| Crystal | Space group | System | Method | Remark | Result |
|---|---|---|---|---|---|
| NH₃* → NH₂* + H* on Ru(101̄5) precovered with 1.2 dmpd nm⁻² | - | 1.69 nm² cell, dmpd: 2,4-dimethylpentadienyl | RPBE//rev-vdW-DF2 | - | energy barrier for the surface reaction from the adsorbed initial state 1.12 eV; activation energy of the reverse reaction from the separately adsorbed products 1.61 eV |
| fluorinated m-ZrO₂(1̄11) with 18.0 F/nm² | - | reaction Zr(OiPr)2* + F* + iPrOH(g) → Zr(OiPr)3* + HF(g) at a top Zr atom (originally bonded to 6 F; already out on the surface, 6.4 Å from its lattice site), on a reconstructed surface, cell area 1.33 nm² | rev-vdW-DF2//r2SCAN+rVV10 | not checked against measurements; includes a rearrangement of the surface; the surface has many rebuilt forms, and lower ones may exist; the surface is metastable, as it has a lower form | ΔE of ligand uptake 0.05 eV |
| Ge | - | vanadium interstitial defect, charge-state-specific ground-state geometry | r2SCAN | - | elastic dipole P at charge +2, Fermi level at the valence band maximum, with Pij = P δij (positive for expansion of the host) 6.5 eV |
| Ag in place of one Ti atom 0.8 Å below the Si/Ti-terminated TiSi(210) surface | - | axes b < c < a | rev-vdW-DF2 | this method missed its lab check on pure metals | E_f(Ag_Ti) with respect to solid Ag and Ti 2.02 eV; E_seg (vs. equivalent site 5.1 Å deep, negative when this site is preferred) -1.23 eV |
| In-Ga-O in the amorphous phase (In:Ga at. ratio 1:5) | - | mean spectrum of 8 random O atoms, pristine, quenched model 8, 1 eV broadening, energies calibrated against the measured ZnO peak | LAK with a full core hole on r2SCAN geometries | not checked against measurements; a learned potential made the glass | σ_abs at the only O K-edge peak 1.07 Mb |
| 1T-HfS2 | P-3m1 | Pd on Hf's site | DD-RSH-CAM | less sure for a partly filled d or f shell; a lower state may be missing | (−/0) charge transition level above the VBM 1.21 eV; (−/0) charge transition level below the CBM 0.86 eV; (2−/−) charge transition level above the VBM 1.64 eV; (2−/−) charge transition level below the CBM 0.42 eV |
| PH₃ adsorption on GaAs(110) bearing Ga–OH and As–H terminations, one per top atom | - | adsorbed without dissociation, 0.74/nm² | r2SCAN+rVV10 | the surface is metastable, as it has a lower form | shortest adsorbate-surface P(ads)···H(surf) contact (non-bonded) 2.49 angstrom; largest change in P-H bond length on adsorption -0.007 angstrom |
| monoclinic ZrO₂ | - | nearest-neighbor Ge_Zr–Si_Zr pair, net charge -2 e | r2SCAN | - | Bader atomic charge at a single O site (distance to defect centre: 0.5 Å) -1.50 e; Bader atomic charge at a single O site (distance to defect centre: 2.5 Å) -1.31 e; Bader atomic charge at a single Zr site (distance to defect centre: 2.6 Å) 2.64 e; Bader atomic charge at a single O site (distance to defect centre: 2.7 Å) -1.51 e; avg. Bader charge (2 O sites, 2.8 Å from defect center) -1.31 e; Bader atomic charge at a single O site (distance to defect centre: 2.9 Å) -1.49 e |
| GaP | - | point defect Os_Ga, charge 0, spin 1/2, about C3v symmetry, nucleus: P with 4 Ga at 2.36 Å, 6.0 Å from the atom with the most spin, mean of 3 alike | DD-PBE0 on HSE06 geometries | the isotropic part lacks core polarization | isotropic component of the phosphorus-31 hyperfine tensor 62.7 MHz; anisotropic part of the ³¹P hyperfine tensor, (A∥ − a_iso)/2 6.26 MHz |
| a-HfO₂ with 6.7 OH/nm² | - | reaction O-H* + Ta(NMe2)5 → O-Ta(NMe2)4* + HNMe2 (first ligand exchange), 1.19 nm² simulation cell | RPBE//r2SCAN+rVV10 | r2SCAN+rVV10 missed its lab check on barriers; a barrierless path may exist; one patch of a glass that a learned potential made; the path ends above the lowest product, and the step's own rise may be far lower | overall activation energy, largest rise from any state to a later one, with desorption included 1.69 eV |
| transition state of the gas-phase ligand exchange Ru(acac)2(CO)2 + SiH2I2 → Ru(acac)I(CO)2 + SiH2IOC(CH3)(CHC(CH3)(O)) | - | singlet path; acac: acetylacetonate | ωB97X-V | - | length of the developing silicon–oxygen bond 1.71 angstrom; MBO(Si···O) for the bond being formed 0.86 |
| reaction Rh(hfac)(CO)2* → Rh(CO)2* + hfac* on Rh(211) precovered with 4.5 Si per nm² | - | 1.78 nm² cell, hfac: hexafluoroacetylacetonate | harmonic transition-state theory on optB88-vdW//rev-vdW-DF2 | the same calculation in rev-vdW-DF2 missed its lab check on clean surfaces' barriers; DFT didn't follow the whole path; may be too fast, as any rise to the separated fragments isn't counted | log10 of the forward rate constant in s⁻¹ at 200 °C 8.2; log10 of the forward rate constant in s⁻¹ at 300 °C 9.0; log10 of the forward rate constant in s⁻¹ at 400 °C 9.6; base-10 logarithm of the reactive sticking coefficient at 300 °C 0.0 |
| amorphous SiO₂ with a surface OH density of 4.1 nm⁻² | - | band of the umbrella of CH3 bonded to Si (2 modes per cell) at the reacting site after the step O-H* + SiMe3(OMe) → O-SiMe2(OMe)* + CH4, slab model with a cell area of 1.5 nm² | rev-vdW-DF2 | such values missed their lab check in r2SCAN+rVV10; one small patch, and a learned potential made the glass; the product may have lower forms | intensity-weighted centroid of the harmonic frequencies 1253 cm⁻¹ |
| one Br atom on free-standing monolayer 1H-MoS2 with two S vacancies, one in each face and as close as they can be | - | where it lands | r2SCAN+rVV10 | - | highest harmonic vibrational frequency of the guest (sheet fixed) 179 cm⁻¹; 2nd highest guest harmonic frequency in the rigid-sheet approximation 177 cm⁻¹; 3rd highest harmonic vibrational frequency of the guest (sheet fixed) 174 cm⁻¹ |
| amorphous In-Ga-Zn oxide (In:Ga:Zn = 10:1:1) | - | In atom (bonded to 6 O; 3.49 Å from the defect) at an O vacancy holding two H (charge +2; as one H on metal and a hydroxyl; the missing O was bonded to 2 Ga and 1 Zn; nearest metals Ga at 1.8 Å, Zn at 1.9 Å, Ga at 2.8 Å, Ga at 3.2 Å and In at 3.5 Å) | HSE06 on r2SCAN geometries | such values missed their lab check, which had only other elements; a learned potential made the glass | nuclear quadrupole interaction constant C_Q(¹¹⁵In) -270 MHz |
| pre-reaction complex of the gas-phase ligand exchange HfI₄ + In(CH₃)₃ → Hf(CH₃)I₃ + In(CH₃)₂I | - | singlet state | PW6B95-D3(BJ)//ωB97X-D3(BJ) | not checked against measurements | enthalpy relative to the separated reactants at 298 K -47.5 kJ mol⁻¹ |
| amorphous In-Zn oxide (In:Zn = 1:2) | - | O atom (neighbours Zn at 1.97 Å (which has 4 O), In at 2.09 Å (5 O), In at 2.17 Å (6 O), In at 2.28 Å (5 O)), defect-free, quenched sample 6, 1 eV broadening, energy scale calibrated to ZnO's measured peak | r2SCAN with a full core hole | such values missed their lab check; a learned potential made the glass | E_onset (O K-edge, σ = 0.25 Mb) 531.60 eV; O K-edge XAS intensity-weighted average energy (IWAE, 528–548 eV) 538.51 eV; energy position of peak 1 of 2 in the O K-edge X-ray absorption near-edge structure 533.0 eV; O K-edge absorption peak energy (2nd of 2 peaks) 537.7 eV |
| AlN | - | nearest-neighbor B_Al–Y_Al pair, defect charge 0, Cs point symmetry | HSE06 at r2SCAN's lattice | - | d_min(B–N) at the defect 1.470 angstrom |
| clean (111) surface of silicon in its 2×2 adatom reconstruction | - | reaction P(SiH3)3(g) → P(SiH3)2* + SiH3* (dissociative adsorption; P(SiH3)2 goes to the Si adatom and SiH3 to the Si rest atom) at an adatom and the nearest rest atom (bare Si and bare Si), 1.54 nm² simulation cell | transition-state theory on r2SCAN+rVV10 | this method missed its lab check on barriers; a spin crossing wasn't calculated; the surface has already gained unpaired spins | log₁₀ of the first-order rate constant for reaction from the adsorbed state, in s⁻¹, at 400 °C 10.8; log₁₀ of the first-order rate constant for reaction from the adsorbed state, in s⁻¹, at 600 °C 11.0; log₁₀ of the first-order rate constant for reaction from the adsorbed state, in s⁻¹, at 800 °C 11.2; log₁₀ of the first-order rate constant for reaction from the adsorbed state, in s⁻¹, at 1000 °C 11.3 |
| polar orthorhombic Hf₀.₅Zr₀.₅O₂ (space group Pca2_1) with 3.12% of the cations replaced by Y and 1.56% of the anions replaced by F | - | stress-free, single Zr₁₆Hf₁₅YO₆₃F special quasirandom structure, collective polarization reversal through the Pbcm intermediate with oxygen crossing the cation planes | LDA | not checked against measurements | energy barrier for polarization reversal 145.8 meV per formula unit; energy of the switched state referenced to the as-built state, dopants staying on the same sites 0.5 meV per formula unit; half the switched polarization along c 65.9 μC/cm2 |
| In-Ga-O in the amorphous phase (In:Ga at. ratio 3:1) | - | O atom (bonded to 1 In and 2 Ga; 2.94 Å from the defect) at an O vacancy (charge 0; the missing O was bonded to 3 In and 1 Ga; nearest metals Ga at 1.6 Å, In at 2.0 Å, In at 2.3 Å, In at 2.7 Å and Ga at 3.4 Å) | LAK on r2SCAN geometries | such values missed their lab check; a learned potential made the glass; it may ionize in a larger cell | ¹⁷O quadrupole coupling C_Q (eQV_zz/h) 5.08 MHz |
| wurtzite-structure AlN containing 16.7 at.% zinc and 16.7 at.% zirconium relative to total cations | - | (0001) film, +2% biaxial strain, Al₃₂Zn₈Zr₈N₄₈ SQS cell, homogeneous polarization switching via the h-BN-like structure | LDA | the same calculation in r2SCAN+rVV10 missed its lab check; real films switch at far lower fields | intrinsic switching field from the maximum slope of the energy path, forward 17.7 MV/cm; backward intrinsic coercive field (maximum-slope estimate from the switching path) 17.2 MV/cm |
| reaction Co(EtCp)2* → Co(cyclo[C(CHCH3)CHCHCHCH])(EtCp)* + H* on Si-terminated CoSi2(111) precovered with 2.7 N(CH3)2 per nm² | - | periodic surface cell of 1.49 square nanometres | harmonic transition-state theory on RPBE//rev-vdW-DF2 | may be too fast, as any rise to the separated fragments isn't counted; the reactant is unbound in this method, so this means little | log10 of the forward rate constant in s⁻¹ at 200 °C 1.9; log10 of the forward rate constant in s⁻¹ at 300 °C 3.8; log10 of the forward rate constant in s⁻¹ at 400 °C 5.2 |
| 4H-SiC | P63mc | Be on C's site, 4H polytype, charge -2, on the C site with 4 Si at 1.89 Å | r2SCAN | metastable, as the same atoms form a lower defect | avg. Bader charge (3 Si sites, 1.9 Å from defect center) 1.44 e; Bader atomic charge at a single Si site (distance to defect centre: 2.0 Å) 1.47 e; Bader atomic charge at a single Si site (distance to defect centre: 3.1 Å) 2.71 e; avg. Bader charge (9 C sites, 3.1 Å from defect center) -2.75 e; Bader atomic charge at a single C site (distance to defect centre: 3.2 Å) -2.74 e |